The band of the bend of OH bonded to Si (mixed with the motion of the slab's own bonds; Si-O stretch of OH bonded to Si; the 2nd highest in wavenumber of 3 such; one mode per cell) at the reacting site after the step O-H* + SiMe3Cl → O-SiMe3* + HCl on a-SiO$_{2}$ surface at a coverage of 4.1 OH/nm² (1.5 nm² surface cell) was studied in r2SCAN+rVV10 (remark: such values missed their lab check in r2SCAN+rVV10; one small patch, and a learned potential made the glass; the product may have lower forms), where its harmonic vibrational frequency equals 1062 1/cm.
A substitutional Cl impurity at the O site next to H at an interstitial site in α-aluminum oxide (charge 0, C1 symmetry, local vibrational mode: the 2nd highest of 3, a bend or wag of H across its bonds to Al and Al) was studied in RPBE at r2SCAN's lattice, where its harmonic vibrational frequency (80-site supercell, single k-point) equals 1296 1/cm.
Within PBEsol, the band of the symmetric Si-H stretch of SiH3 bonded to Si (one mode per cell) at the reacting site after the step Si2H6(g) → Si2H5* + H* (at the two atoms of one dimer (bare Si and bare Ge)) on otherwise H-terminated Si(001)-2×1 (2.4 nm² surface cell) (remark: the product may have lower forms) is found to have a harmonic vibrational frequency of 2117 1/cm.
Within rev-vdW-DF2, the band of the scissor of NH2 bonded to Si (3 modes per cell) at the reacting site before the step N-H* + Hf(OMe)4 → N-Hf(OMe)3* + MeOH on (0001)-oriented β-Si$_{3}$N$_{4}$ with 6.0 NH$_{2}$ and 6.0 NH surface species per nm² (1.5 nm² surface cell) (remark: such values missed their lab check in r2SCAN+rVV10) is found to have a harmonic vibrational frequency (intensity-weighted average) of 1481 1/cm.
Within HSE06 at r2SCAN's lattice, N at an interstitial site in monoclinic hafnia (No. 14) (charge 0, at a 3-fold site of O, C1 symmetry, local vibrational mode: the only one, mainly a stretch of O-N) (remark: its lab check passed, but had no case like this) is found to have a harmonic frequency of 1078 1/cm.
The band of the antisymmetric deformation of CH3 bonded to N (4 modes per cell) at the reacting site after the step Ge-H* + SiMe3(NMe2) → Ge-NMe2* + SiHMe3 on Ge(100)-(2×1), with one H on each dimer atom (1.3 nm² cell) was studied in rev-vdW-DF2 (remark: the product may have lower forms), where its harmonic vibrational frequency (intensity-weighted average) equals 1429 1/cm.
Ge on Ga's site next to interstitial H in wurtzite GaN (P63mc) (charge 0, Cs symmetry, local vibrational mode: the highest of 3, mainly a stretch of Ge-H) was studied in RPBE at r2SCAN's lattice, where its harmonic frequency equals 1664 1/cm.
gaseous Ir(N2) (name: (dinitrogen)iridium) was studied in ωB97X-D3(BJ), where its vibrational wavenumber in the harmonic approximation (mode 1 out of 4, lowest first) equals 367 1/cm, its vibrational wavenumber in the harmonic approximation (mode 2 out of 4, lowest first) equals 368 1/cm, its vibrational wavenumber in the harmonic approximation (mode 3 out of 4, lowest first) equals 522 1/cm and its vibrational wavenumber in the harmonic approximation (mode 4 out of 4, lowest first) equals 2347 1/cm.
gaseous PHBr2 (name: dibromophosphine) was studied in ωB97X-D3(BJ), where its vibrational wavenumber in the harmonic approximation (mode 1 out of 6, lowest first) equals 128 1/cm, its vibrational wavenumber in the harmonic approximation (mode 2 out of 6, lowest first) equals 417 1/cm, its vibrational wavenumber in the harmonic approximation (mode 3 out of 6, lowest first) equals 433 1/cm, its vibrational wavenumber in the harmonic approximation (mode 4 out of 6, lowest first) equals 822 1/cm, its vibrational wavenumber in the harmonic approximation (mode 5 out of 6, lowest first) equals 884 1/cm and its vibrational wavenumber in the harmonic approximation (mode 6 out of 6, lowest first) equals 2455 1/cm.
Within RPBE at r2SCAN's lattice, N at an interstitial site in 4H-silicon carbide (No. 186) (4H polytype, charge +1, C1 but nearly Cs symmetry, local vibrational mode: the 3rd highest of 3, in a phonon gap) (remark: its lab check passed, but had no case like this) is found to have a harmonic frequency of 631 1/cm.